Calculated properties

| Crystal | Space group | Functional | avg. Bader vol. (Sr) [Å3] | avg. Bader vol. (Ca) [Å3] | avg. Bader vol. (F) [Å3] |
|---|---|---|---|---|---|
| SrCa2F | Fd-3m | r2SCAN+rVV10 | 32.5 | 48.6 | 15.8 |